rhombohedral Rb3Cu2Cl9 [R-3c]
functional: DFT (r2SCAN)
modulus of elasticity in shear: 6 GPa
Young's modulus E: 16 GPa